r2SCAN meta-GGA run on Y3Cu3Ga8 in Immm finished: mean net atomic charge of Y from Bader analysis = 1.60 e, mean net atomic charge of Cu from Bader analysis = -0.34 e, mean net atomic charge of Ga from Bader analysis = -0.47 e
r2SCAN meta-GGA run on CaIr2O6 in P-31m finished: ab-plane effective electron mass = 3.1 m_0, conduction-band effective mass along c = 6.3 m_0
r²SCAN+rVV10 run on Hf5Te8 in C2/m finished: mean Bader basin volume V_Bader of Hf = 15.4 Å3, mean Bader basin volume V_Bader of Te = 36.3 Å3
r²SCAN+rVV10 run on BiRuO5 in P1 finished: d ln μ/d ln V of the magnetic moment μ = 0.28, bulk modulus = 18.4 GPa
r2SCAN meta-GGA run on CrRu2Zn in P4/mmm finished: E_form = 0.03 eV per atom
r2SCAN meta-GGA run on YScInAl in P4mm finished: yttrium 4d density of states at the Fermi energy per eV per yttrium atom = 0.63, scandium 3d density of states at the Fermi energy per eV per scandium atom = 0.64, indium 5s density of states at the Fermi energy per eV per indium atom = 0.040, indium 5p density of states at the Fermi energy per eV per indium atom = 0.17, aluminum 3p density of states at the Fermi energy per eV per aluminum atom = 0.13
r2SCAN meta-GGA run on GdFeSi in P4/nmm finished: Gd 5d electron count per atom (filled states) = 2.3, band center ε_5d − EF of occupied Gd states = -2.03 eV, Gd 4f electron count per atom (filled states) = 7.0, band center ε_4f − EF of occupied Gd states = -5.00 eV, Fe 3d electron count per atom (filled states) = 6.7, band center ε_3d − EF of occupied Fe states = -2.68 eV
r²SCAN+rVV10 run on C8H6Cu2I2N2 in P2_1/c finished: atomic volume = 12.8 A^3/atom
r2SCAN meta-GGA run on Y3Ni8Ag in R3m finished: ρ × λ (worst axis) = 20.0 ×10⁻¹⁶ Ω m², spin polarization of the current = -9 %
r2SCAN meta-GGA run on Ru6SiP3 in P21/m finished: shortest Ru–P bond length = 2.26 angstrom, shortest Ru–Si bond length = 2.44 angstrom
HSE06 hybrid DFT run on Cu6NbO8 in I422 finished: theoretical direct gap Eg^dir = 0.89 eV
r²SCAN+rVV10 run on Hf2VSe6 in C2/m finished: E_form = -1.26 eV per atom